{"formula": "elementary step CHC(O)CHC(O)O* + O* → CC(O)CHC(O)O* + OH* on Rh(100)", "xc": "r2SCAN+rVV10//rev-vdW-DF2", "remark": "the same calculation in rev-vdW-DF2 missed its lab check", "activation energy Ea (reference: reactants adsorbed separately) [eV]": 1.17}
{"formula": "elementary step Ir(CH2CHCH2)3* + H* → Ir(CH2CHCH2)2* + CH3CHCH2* on Ir(100)", "xc": "r2SCAN+rVV10//rev-vdW-DF2", "remark": "the same calculation in rev-vdW-DF2 missed its lab check; only an estimate, as no saddle converged", "activation energy Ea (reference: reactants adsorbed separately) [eV]": 0.45}
{"formula": "formation of 2 OH* from H2O* and O* on the Al-terminated (10-11) facet of Ni2Al3", "xc": "r2SCAN+rVV10//rev-vdW-DF2", "remark": "the same calculation in rev-vdW-DF2 missed its lab check", "activation energy Ea (reference: reactants adsorbed separately) [eV]": 0.12}
{"formula": "the reaction MoCp(CO)2(NO)* + H* → Mo(CO)2(NO)* + CpH* on Mo(111)", "xc": "RPBE//rev-vdW-DF2", "remark": "an adsorbate's ring lies on the surface, and has nearly left its metal; the saddle is only one stage's, and another may be higher; DFT didn't follow the whole path", "activation energy Ea (reference: reactants adsorbed separately) [eV]": 1.69}
{"formula": "reaction Ru(C6H6)(chd)* + O* → Ru(chd)* + cyclo[CH(O)CHCHCHCHCH]* on Ru(0001) precovered with 5.0 O per nm²", "case": "1.59 nm² cell, chd: 1,3-cyclohexadiene", "xc": "rev-vdW-DF2", "remark": "this method missed its lab check on clean surfaces' barriers; only an estimate, as no saddle converged", "activation energy Ea (reference: reactants adsorbed separately) [eV]": 1.24}
{"formula": "Al-to-Ru ligand transfer on Al/Ru-terminated RuAl(110) (Al(CH3CH(CH2)CH3)3Cl* + RuCl3* → Al(CH3CH(CH2)CH3)2Cl* + Ru(CH3CH(CH2)CH3)Cl3*)", "xc": "r2SCAN+rVV10//rev-vdW-DF2", "remark": "the same calculation in rev-vdW-DF2 missed its lab check; the slab's lower magnetic state isn't used", "activation energy Ea (reference: reactants adsorbed separately) [eV]": 0.55}
{"formula": "reaction Ti(CH3CH(CH3)O)4* + H* → Ti(CH3CH(CH3)O)3* + CH3CH(CH3)OH* on Si-terminated C54-TiSi2(111)", "xc": "RPBE//rev-vdW-DF2", "remark": "the saddle is only one stage's, and another may be higher; DFT didn't follow the whole path", "activation energy Ea (reference: reactants adsorbed separately) [eV]": 1.87}
{"formula": "reaction CoCl2* + SiCl3* → CoCl* + SiCl4* on the Co/Si-terminated CoSi2(110) surface", "xc": "r2SCAN+rVV10//rev-vdW-DF2", "remark": "the same calculation in rev-vdW-DF2 missed its lab check; the saddle is only one stage's, and another may be higher; a much lower path may exist; DFT didn't follow the whole path", "activation energy Ea (reference: reactants adsorbed separately) [eV]": 2.27}
{"formula": "elementary step CHCHCHCHCHO* + O* → CHCHCHCHCO* + OH* on Pt(111)", "xc": "rev-vdW-DF2", "remark": "this method missed its lab check", "activation energy Ea (reference: reactants adsorbed separately) [eV]": 1.20}
{"formula": "Ni(tmeda)Cl2(ads) + AlH2(ads) → Ni(tmeda)Cl(ads) + AlH2Cl(ads) on NiAl(100) with Al termination", "case": "tmeda: tetramethylethylenediamine", "xc": "rev-vdW-DF2", "remark": "this method missed its lab check; the barrier may be too low, as DFT didn't follow the whole path; the barrier may be far too high, as the path may not begin at the reactant's lowest pose", "activation energy Ea (reference: reactants adsorbed separately) [eV]": 0.88}